Simulation summary

CN₂Ti₃ in I4/mmm, no. 139 by LDA -> D(E) averaged from about 0.4 eV below to about 0.4 eV above EF 0.331 states/eV per atom
BFe₂ in I4/mcm, no. 140, (101) surface, film thickness 4.8 Å by PBEsol -> mean nearest-neighbor separation 2.041 Å, slab thickness between the outermost nuclei 3.575 Å, closest atom–atom distance 1.979 Å
C₅Si₄Sn in P3m1, no. 156, point defect V_{Si}⁰ (site 2 of 4), 30-atom supercell by PBE0 (remark: doubtful: the moment doesn't fit the electron count, so bands are partly filled on this k-mesh) -> total magnetic moment per cell 1.111 Bohr magnetons, max. atomic spin moment ms 0.373 Bohr magnetons
CrB-type CaSi in Cmcm, (001) surface, 7.8 Å film by PBE -> electron work function 3.43 eV
Sn2GeSe6 in C2/m by LDA -> theoretical bandgap energy 0.20 eV
In₂SeTe in Cm, no. 8 by PBE+D3(BJ) -> average volume per atom 32.3 Å3/atom
AlGaHgO₄ in R3m, no. 160 by PBEsol -> theoretical direct band gap 0.496 eV
AlGa₂P₃ in Imm2, no. 44, (010) surface, film thickness 17.5 Å by PET-OMat-S (machine-learned potential) -> surface energy γ 0.74 J/m2
GaInSb₂ in P1, no. 1, point defect As_{Sb} (next to 2 Ga and 2 In), on 1 of 18 sublattice sites by PBE (remark: doubtful: it includes the strain energy of another functional's geometry) -> energy of substitution -0.18 eV
Ga₃N₄Sc in Pm3̄m, no. 221 by PBE0 -> theoretical bandgap energy 1.80 eV
Ge₄Si₃Sn₃ in Cm, no. 8 by PBE -> cell length a 13.89 Å, unit-cell parameter b 4.201 Å, c lattice constant 10.30 Å, density 4.633 g/cm3, mean nearest-neighbor separation 2.525 Å, ∠(a, c) of the conventional cell 119.3 degrees
PdPTe in Cm by PBEsol (remark: doubtful: it includes the strain energy of another functional's geometry) -> formation energy -0.14 eV/atom